Calculated properties

NaBeP (space group P63/mmc, hexagonal) by r2SCAN meta-GGA → orientation-averaged phonon thermal conductivity at 300 K 16.70 W m-1 K-1, κ_lat ⊥ c at 300 K 22.26 W m-1 K-1, lattice thermal conductivity parallel to c (300 K) 5.573 W m-1 K-1, mean κ_lat of the monoisotopic crystal at T = 300 K 16.70 W m-1 K-1